Simulation summary

The neutral V_Sn defect in CGe2Si2Sn (P3m1, #156) (24-atom cell) was studied in r2SCAN meta-GGA (remark: doubtful: the result may have an error that comes from the set-up or the analysis), where its avg. 1NN radial relaxation around the defect (+ outward, − inward) equals 0.330 Å.
A sheet of Pt3SSe5 (R3) (2 layers) was studied in PBE+D3(BJ) (remark: doubtful), where its VBM depth below vacuum equals 5.06 eV.
The (10-10) surface of wurtzite GaN (P63mc) (8.4 Å film) was studied in HSE06@PBE, where its VBM depth below vacuum equals 6.53 eV. Experimentally, GaN (P63mc) has an ionisation energy of 7.5 eV (p-type; sum of electron affinity and band gap).
Within SevenNet-l3i5 (machine-learned potential), the neutral O_i defect in Ga3O7P (R3m, #160) (33-atom cell, from the pure elements) is found to have a formation energy of 2.29 eV.
The (110) surface of InBi (F-43m) (7.1 Å film) was studied in DFT (PBEsol), where its workfunction equals 4.24 eV.
GeHfO8SiSn (P-1, #2) was studied in DFT-LDA, where its E_form equals -2.63 eV atom⁻¹.
A 2D sheet of α-germanium(II) sulfide (3 layers) was studied in rev-vdW-DF2, where its mean nearest-neighbour distance equals 2.446 Å, its thickness between the outermost atoms equals 13.15 Å and its mean spacing of neighbouring layers equals 5.266 Å.
Within DFT (PBEsol), AgCa(100) (Cmcm, #63) (8.1 Å film) is found to have a surface energy γ of 0.76 J/m2.
NbO6Sr2Ti (I4/m, #87) was studied in DFT (PBEsol), where its E_form equals -3.14 eV atom⁻¹.
SnHfSi2O8 (Imm2) was studied in DFT (PBE), where its electron effective mass m* equals 0.33 m0.
Within DFT (PBEsol), the N_O defect (site 1 of 3) in BaO6SrTa2 (P4/mmm, #123) (1 in 24) (remark: doubtful) is found to have a ΔE_sub of 1.84 eV.
N4ScTi3 (Pm-3m, #221) was studied in vdW-DF-cx (remark: doubtful: it includes the strain energy of another functional's geometry), where its E_form equals -2.01 eV atom⁻¹.